formula; symmetry; system; functional; remark; result
Sr2Pt4Al3Si; C222, orthorhombic; point defect Si_Al⁰ (4-fold site), supercell size: 30 atoms; HSE06; -; electronic density of states near the Fermi level (within about 0.4 eV) 0.406 states/eV per atom
CaC6; P63/mmc, hexagonal; point defect La_Ca, 1 in every 8 substituted; HISS+SOC; -; electronic density of states near the Fermi level (within about 0.4 eV) 0.166 states/eV per atom
Mg4La2NiAu; Amm2, orthorhombic; point defect V_Mg⁰ (next to 1 Au, 5 La, 4 Mg and 2 Ni), supercell size: 32 atoms; vdW-DF3-opt1; -; electronic density of states near the Fermi level (within about 0.4 eV) 0.678 states/eV per atom
Ti5Zn2Ga5; C2/m; Ta substituting for Ti (next to 6 Ga, 2 Ti and 4 Zn), 20% Ta; rMS-RPBEl; -; electronic density of states near the Fermi level (within about 0.4 eV) 0.535 states/eV per atom
FeCo11Ni3Cu3; P3, trigonal; far configuration; vdW-DF2; -; "electronic density of states near the Fermi level (within about 0.4 eV) 0.932 states/eV per atom; spin polarisation near the Fermi level -62.50 %; net spin magnetisation per cell 44.17 μB; maximum atom-resolved spin moment 2.509 μB"
Ta3RuSe8; Cm; Bi substituting for Se (site 3 of 4), 1 in 16; rVV10; doubtful: it relaxed to a cell whose proportions differ from the given one's by over 8%; electronic density of states near the Fermi level (within about 0.4 eV) 0.457 states/eV per atom
Ca2MgPt7P3; I-4m2; -; PBEsol; -; electronic density of states near the Fermi level (within about 0.4 eV) 0.324 states/eV per atom
V2Zn3HgGa2; Fmmm, orthorhombic; -; LDA; -; "electronic density of states near the Fermi level (within about 0.4 eV) 0.503 states/eV per atom; excess enthalpy over a mechanical mixture of P4/mmm VZn2Ga and P4/mmm VHg2Ga 32.54 meV/atom"
Sc2RhGa8; Cmmm, orthorhombic; point defect V_Ga⁰ (site 2 of 3), supercell size: 33 atoms; LDA; -; electronic density of states near the Fermi level (within about 0.4 eV) 0.359 states/eV per atom
D022 VAl3; I4/mmm, tetragonal; point defect Zn_Al (site 2 of 2), 1 in every 27 substituted; PBEsol; -; electronic density of states near the Fermi level (within about 0.4 eV) 0.329 states/eV per atom
VNi2Ga; P63/mmc, hexagonal; point defect Vac_Ni⁰, supercell size: 32 atoms; BEEF-vdW; -; "electronic density of states near the Fermi level (within about 0.4 eV) 0.811 states/eV per atom; spin polarisation near the Fermi level 5.19 %; net spin magnetisation per cell 1.364 μB; maximum atom-resolved spin moment 1.240 μB"
Sr2Cu6As5; I4/mmm, tetragonal; point defect V_Cu⁰ (4-fold site), supercell size: 26 atoms; r2SCAN; -; electronic density of states near the Fermi level (within about 0.4 eV) 0.261 states/eV per atom